{"formula": "HfW7", "sg": "Im-3m", "xc": "GGA-PBEsol", "crystallographic density Dx [g/cm3]": 18.92, "energy relative to competing phases [meV/atom]": 59, "electronic DOS g(EF) [per eV per atom]": 0.36}